Formula & Symmetry & Theory & V/N [A^3/atom] \\
\hline
Mn2NbO6 & P42/mnm & r2SCAN meta-GGA & 10.3 \\